Calculated properties

monoclinic HfO2 (space group P21/c), P on O's site, on the O site with 3 Hf neighbours at a mean 2.08 Å, net spin 0 μB at charge +1 and 1 μB at charge 0
functional: HSE06
remark: it has rearranged away from the named sites; one charge is never the lowest (negative U)
ΔQ (+1/0): 5.22 amu^½ Å
largest single-atom relaxation between charge states +1 and 0: 0.56 angstrom

wurtzite GaN, substitutional arsenic impurity at the gallium site (As_Ga), total magnetic moment 0 μB for q = +2 and 1 μB for q = +1
functional: r2SCAN
remark: one charge is never the lowest (negative U)
ΔQ (+2/+1): 1.75 amu^½ Å
largest single-atom relaxation between charge states +2 and +1: 0.29 angstrom

α-quartz SiO2 (space group P3221), As on Si's site next to interstitial H, net spin 1 μB at charge +1 and 0 μB at charge 0, in a metastable form at charge +1
functional: HISS
remark: it has rearranged away from the named sites; one charge is never the lowest (negative U)
ΔQ (+1/0): 4.54 amu^½ Å
largest single-atom relaxation between charge states +1 and 0: 1.63 angstrom

diamond cubic Si (space group Fd-3m), interstitial Cd, net spin 0 μB at charge +2 and 1 μB at charge +1
functional: HISS
remark: one charge is never the lowest (negative U)
ΔQ (+2/+1): 0.29 amu^½ Å
largest single-atom relaxation between charge states +2 and +1: 0.01 angstrom

beta-N4Si3, substitutional antimony impurity at the nitrogen site (Sb_N), N site in a shell of 3 Si, mean radius 1.74 Å, charge states +3 and +2 with net moments of 1 μB and 0 μB respectively, the +2 state being metastable
functional: r2SCAN
remark: it has rearranged away from the named sites
ΔQ (+3/+2): 2.06 amu^½ Å
largest single-atom relaxation between charge states +3 and +2: 0.16 angstrom

4H-CSi, complex of the hydrogen interstitial and the hydrogen interstitial (H_i–H_i), total magnetic moment 1 μB for q = -1 and 0 μB for q = -2
functional: HSE06
remark: one charge is never the lowest (negative U); the pair isn't bound at some charges
ΔQ (-1/-2): 1.08 amu^½ Å
largest single-atom relaxation between charge states -1 and -2: 0.24 angstrom

GaInO4Zn (space group P2/m), oxygen–zinc divacancy (V_O–V_Zn), cation-ordered structure, O site coordinated by 2 Ga + 2 Zn, average distance 1.99 Å, total magnetic moment 0 μB for q = +2 and 1 μB for q = +1, metastable configuration for q = +1
functional: HISS
remark: one charge is never the lowest (negative U)
ΔQ (+2/+1): 4.35 amu^½ Å
largest single-atom relaxation between charge states +2 and +1: 0.33 angstrom